Simulation summary

The Co-Sn pair (Co_i–Sn_Si) in Si (charge +1, spin 1, about C2v symmetry, nucleus: Co with 9 Si at 2.40 to 2.77 Å and 1 Sn at 2.85 Å, part of the defect and with the most spin) was studied in PBEsol on HSE06 geometries, where its spin density integrated over the atom's Voronoi cell equals 1.306 electrons.

The band of the bend of OH bonded to Hf (one mode per cell) at the reacting site before the step O-H* + MoF6 → O-MoF5* + HF on hydroxylated monoclinic HfO2(-111), with 2.3 terminal OH and 2.3 bridging OH per nm² (1.3 nm² cell) was studied in DFT-PBEsol (remark: not checked against measurements; other bonds also changed, which the equation doesn't show; rough, from few k-points), where its per-cell infrared absorption intensity summed over x and y in the surface plane equals 150 km/mol.

the elementary step ScBr3* → ScBr2* + Br* on Al3Sc(111) (Al/Sc termination, Sc precoverage 10.3 nm⁻²) (surface cell area 1.16 nm²) was studied in harmonic transition-state theory on rev-vdW-DF2 (remark: this method missed its lab check on clean surfaces' barriers; an adsorbed state may be short-lived; it may split as it lands; may be too fast, as any rise to the separated fragments isn't counted), where its log10(kf/s⁻¹) at 200 °C equals 9.5, its log10(kf/s⁻¹) at 300 °C equals 10.0 and its log10(kf/s⁻¹) at 400 °C equals 10.4.

Within DFT-PBEsol, the band of the O-H stretch of weakly hydrogen-bonded OH bonded to Si (the lower in wavenumber of 2 such; 2 modes per cell) at the reacting site before the step O-H* + SiMe3Cl → O-SiMe2Cl* + CH4 on α-cristobalite SiO2(101) surface with 4.9 single silanol groups per nm² (cell area 1.6 nm²) (remark: such values missed their lab check in r2SCAN+rVV10) is found to have a harmonic freq. (intensity-weighted avg.) of 3491 cm-1.

Within rev-vdW-DF2, dissociation of adsorbed ZrHBr3 into ZrBr3* and H* on Al-terminated ZrAl3(110) (D0₂₃ structure) is found to have a d(Zr–H) at the transition state for the bond being cleaved of 2.79 Å, a ν‡ (magnitude of the imaginary frequency, fixed slab) of 332 cm-1, a net QTAIM charge on the adsorbate in the transition state of -1.19 e and a ΔZPE‡ (forward) of -0.05 eV.

the reaction Ru(Me-amd)* → Ru* + Me-amd* on Ru(10-15) precovered with 13.3 O per nm² (1.35 nm² cell, Me-amd: N,N'-dimethylacetamidinate) was studied in optB88-vdW//rev-vdW-DF2 (remark: the same calculation in rev-vdW-DF2 missed its lab check on clean surfaces' barriers; the layer rearranges into a higher form than its reference, and a lower one may exist; the search may have missed a lower arrangement of the layer; no saddle, and the path may rise further; the top lies below the separated reactants or products), where its proposed-path E_max relative to infinitely separated product adsorbates equals -0.01 eV.

Within DFT-HSE06, the vacancy-Sr pair (V_O–Sr_La) in A-La2O3 (ground-state structure at each charge state q) (remark: not checked against measurements) is found to have a ΔV_rel (q = +1, EF = EV) of 1.7 Å^3, a relaxation volume in charge state +1 with the Fermi level at the conduction band minimum of 2.5 Å^3, a slope of defect formation energy vs. (001) biaxial tensile strain, charge state +1, Fermi level at VBM of -17 meV/% and a first derivative of the defect formation energy with respect to tensile strain, [100] uniaxial stress, q = +1, Fermi level pinned at the top of the valence band of -3 meV/%.

An O atom (neighbours Zn at 1.94 Å (which has 5 O), Zn at 2.01 Å (4 O), In at 2.21 Å (6 O), In at 2.21 Å (5 O); 3.73 Å from the defect) at an O vacancy (charge 0; the missing O was bonded to 1 Ga and 3 Zn; nearest metals Ga at 1.6 Å, Zn at 1.7 Å, Zn at 1.9 Å, Zn at 2.4 Å and Zn at 3.4 Å) in In-Ga-Zn oxide (amorphous, 2:1:3 metal atomic ratio) was studied in r2SCAN with half a core hole (remark: such values missed their lab check; a learned potential made the glass), where its O K-edge XAS onset shift vs. the same atom in the defect-free structure equals -0.39 eV and its O K-edge absorption centroid shift relative to the same atom without the defect equals -0.07 eV.

C2H5(ads) → CH3CH(ads) + H(ads) on Al/Cu-terminated θ-CuAl2(101) was studied in RPBE//rev-vdW-DF2 (remark: not checked against measurements), where its ΔEr (each adsorbed species calculated separately) equals 0.70 eV.

Within RPBE//r2SCAN+rVV10, the removal of one surface atom as SiCl2(g) on O-modified Cl:Si0.5Ge0.5(100)-(2×1) (6.5 O adsorbed per nm², initially one Cl per dimer atom) (1.23 nm² surface cell) (remark: not checked against measurements; a rebuilt layer, which a real surface needn't reach; an upper bound; one random arrangement of the alloy) is found to have an E_removal (easiest site found, any ligands from the surface) of 2.08 eV.

Within B3LYP-D4/C-PCM with no outer waters, the Mg(C10H12N2O8)(H2O)²⁻ ion in water solution (distorted octahedral, singlet, ligand bound by 2 amine N and 3 carboxyl O; ligand, in any protonation state: ethylenediaminetetraacetate) is found to have a shortest Mg–ligand bond distance among the carboxyl O donors of 2.037 Å, a greatest interatomic distance between magnesium and a carboxyl oxygen bonded to it of 2.065 Å, a shortest Mg–N(amine) bond length of 2.218 Å, a longest ligand Mg–N(amino) bond distance of 2.335 Å and a magnesium–water bond length of 2.049 Å.

An ordered monolayer of C6H6O (R-OH → RO* + ½ H2, R = phenyl) on clean Rh(111) single-crystal surface (coverage 3.22 molecules nm⁻², 1 per surface cell) was studied in optB88-vdW on rev-vdW-DF2 geometries (remark: this kind of calculation missed its lab check; such changes were mostly too negative; noisy by about 0.05 eV), where its ΔΦ equals -1.19 eV.